DFT results

## Co16Ni13 (I-43m, #217)
r2SCAN meta-GGA results
rigidity modulus: 62.5 GPa
Young's modulus: 171 GPa
Poisson's coefficient ν: 0.36
calculated density: 9.02 g/cm^3
bulk modulus: 210 GPa
universal elastic anisotropy index: 0.65

## ScMg2Pd5 (I4/mmm, #139)
r2SCAN meta-GGA results
cell volume per atom: 15.7 Å^3/atom

## Ca2AlRhO6 (P21/c, #14)
r2SCAN meta-GGA results
formation enthalpy: -2.44 eV/atom

## Pd3AgAu12 (P4/mmm)
r2SCAN meta-GGA results
unscreened plasma frequency: 6.90 eV
Fermi velocity v_F (rms): 9.75 ×10⁵ m/s
ρ_0λ product: 10.7 ×10⁻¹⁶ Ω m²
smallest intraband plasma frequency: 6.81 eV
largest intraband plasma frequency: 7.07 eV
best-axis ρλ: 10.1 ×10⁻¹⁶ Ω m²

## ScNi2B (P6222, #180)
r2SCAN meta-GGA results
Sc 3d contribution to N(E_F) in states per eV per Sc atom: 0.29
Ni 3d contribution to N(E_F) in states per eV per Ni atom: 0.13
B 2p contribution to N(E_F) in states per eV per B atom: 0.10

## MgNi2In4 (R-3m, #166)
r2SCAN meta-GGA results
cell volume per atom: 20.7 Å^3/atom

## Nb2Co2Au (P4/mbm)
r2SCAN meta-GGA results
magnetization M: 0.00 Bohr magnetons per atom

## AuGe2SiP4 (Fmm2, #42)
r2SCAN meta-GGA results
average Bader volume per Au atom: 24.2 Å^3
average Bader volume per Ge atom: 17.3 Å^3
average Bader volume per Si atom: 9.3 Å^3
average Bader volume per P atom: 23.2 Å^3

## K2TlCu2Cl6 (C2/m)
r²SCAN+U+rVV10 results
formation enthalpy: -1.28 eV/atom

## NaSrI3 (P-6)
r²SCAN+rVV10 results
average Bader volume per Na atom: 11.0 Å^3
average Bader volume per Sr atom: 21.2 Å^3
average Bader volume per I atom: 56.4 Å^3

## YRuGa3 (Pm-3m, #221)
r2SCAN meta-GGA results
remark: metallic, and in good metals electrons carry most of the heat
Pugh's ratio B/G: 1.84
longitudinal sound velocity: 5.23 km/s
transverse sound velocity: 2.94 km/s
mean sound speed: 3.27 km/s
Debye temperature T_D: 376 K
lower limit of lattice thermal conductivity: 0.92 W m-1 K-1

## LaNi3AuGa (P2/m, #10)
r2SCAN meta-GGA results
rigidity modulus: 50.7 GPa
Young's modulus: 135 GPa
Poisson's coefficient ν: 0.33
calculated density: 10 g/cm^3
bulk modulus: 131 GPa
universal elastic anisotropy index: 0.47